DFT (r2SCAN) predicts that NbN (Fm-3m) (in biaxial tension in (111), equal strains in the plane, free along its normal) (remark: in r2SCAN the structure is unstable, or nearly so, even before it's strained) has an in-plane Cauchy stress (σ1 + σ2)/2 under 0.8% biaxial strain of 2.51 GPa, an in-plane Cauchy stress (σ1 + σ2)/2 under 2% biaxial strain of 6.98 GPa, an in-plane Cauchy stress (σ1 + σ2)/2 under 4% biaxial strain of 15.1 GPa, an in-plane Cauchy stress (σ1 + σ2)/2 under 6% biaxial strain of 22.0 GPa, an in-plane Cauchy stress (σ1 + σ2)/2 under 8% biaxial strain of 28.1 GPa and an in-plane Cauchy stress (σ1 + σ2)/2 under 10% biaxial strain of 32.3 GPa.

DFT (r2SCAN) gives Ru (P63/mmc) (in biaxial tension in (11-20), equal strains in the plane, free along its normal) (remark: past the first instability in r2SCAN) an in-plane Cauchy stress (σ1 + σ2)/2 under 8% biaxial strain of 39.4 GPa, an in-plane Cauchy stress (σ1 + σ2)/2 under 10% biaxial strain of 44.0 GPa, an in-plane Cauchy stress (σ1 + σ2)/2 under 12% biaxial strain of 46.7 GPa, an in-plane Cauchy stress (σ1 + σ2)/2 under 14% biaxial strain of 47.6 GPa, an in-plane Cauchy stress (σ1 + σ2)/2 under 15% biaxial strain of 47.2 GPa and an in-plane Cauchy stress (σ1 + σ2)/2 under 16% biaxial strain of 41.8 GPa.